DFT results

formula & case & theory & remark & activation energy for diffusion Q_d [eV] \\
\hline
one additional Cl atom incorporated in an amorphous Ti37Al27C36 matrix & in one cell, at the highest saddle of the easiest endless path, with nearby atoms Al 2.35, Al 2.44, Ti 2.46, Ti 2.47, Ti 2.86 Å away, without zero-point energy & RPBE on rescaled r2SCAN geometries & not checked against measurements; a site's energy may be too low, if the glass itself settled; a most stable site has a host atom moved to another place, and a lower one may have been missed; for H in metallic glasses such barriers are mostly above the measured ones; a learned potential made the glass & 1.94 \\
one additional C atom incorporated in an amorphous W2N matrix & one simulation box, energy maximum along the lowest-barrier percolating route, surrounded by W at 1.92, 1.99 and 2.01 Å, before zero-point correction & PBEsol on rescaled r2SCAN geometries & not checked against measurements; the glass itself settled at a site, which makes this unsure; for H in metallic glasses such barriers are mostly above the measured ones; a learned potential made the glass & 2.58 \\
one additional Cl atom incorporated in an amorphous TaN matrix & in one cell, at the highest saddle of the easiest endless path, with nearby atoms Ta 2.36, Ta 2.38, N 2.44, Ta 2.44, N 2.50, N 2.57, N 2.64, N 2.68, Ta 2.69 Å away, without zero-point energy & RPBE on rescaled r2SCAN geometries & not checked against measurements; the glass itself settled at a site, which makes this unsure; the glass itself settled at a saddle, which makes this unsure; a most stable site has a host atom moved to another place, and a lower one may have been missed; for H in metallic glasses such barriers are mostly above the measured ones; a learned potential made the glass & 3.88 \\
one additional Cl atom incorporated in an amorphous Ti35Si22N43 matrix & in one cell, at the highest saddle of the easiest endless path, with nearby atoms Si 2.52, Ti 2.54, N 2.60, Si 2.61, Ti 2.61, Ti 2.62, N 2.64, N 2.81, N 2.87, Ti 3.02 Å away, without zero-point energy & PBEsol on rescaled r2SCAN geometries & not checked against measurements; the glass itself settled at a site, which makes this unsure; a most stable site has a host atom moved to another place, and a lower one may have been missed; the chain of hops may not join up in DFT; for H in metallic glasses such barriers are mostly above the measured ones; a learned potential made the glass & 2.55 \\
one additional N atom incorporated in an amorphous TiSi matrix & average over simulation cells, zero-point energy not included & RPBE on rescaled r2SCAN geometries & not checked against measurements; a site's energy may be too low, if the glass itself settled; for H in metallic glasses such barriers are mostly above the measured ones; a learned potential made the glass & 2.13 \\
one additional F atom incorporated in an amorphous Ti35Al15N50 matrix & in one cell, at the highest saddle of the easiest endless path, with nearby atoms Ti 2.00, Al 2.27, N 2.28 Å away, without zero-point energy & r2SCAN & not checked against measurements; a most stable site has a host atom moved to another place, and a lower one may have been missed; for H in metallic glasses such barriers are mostly above the measured ones; a learned potential made the glass & 2.46 \\
one additional O atom incorporated in an amorphous TaC matrix & in one cell, at the highest saddle of the easiest endless path, with nearby atoms Ta 1.89, Ta 2.03, C 2.30 Å away, without zero-point energy & r2SCAN & not checked against measurements; the glass itself settled at a site, which makes this unsure; a most stable site has a host atom moved to another place, and a lower one may have been missed; for H in metallic glasses such barriers are mostly above the measured ones; a learned potential made the glass & 3.80 \\